compound & theory & reactant Cu-P distance to the leaving group [Å] & sum of Wiberg-Mayer bond orders to the leaving ligand & relaxed force constant of the bond that breaks [N/m] & q_Bader(leaving ligand) in the reactant [e] & electronic dissociation energy to unrelaxed fragments [kJ/mol] \\
\hline
gas-phase reaction CuCl(PF3) → CuCl + PF3 & PBE0-D3(BJ) & 2.092 & 0.58 & 186 & 0.13 & 165 \\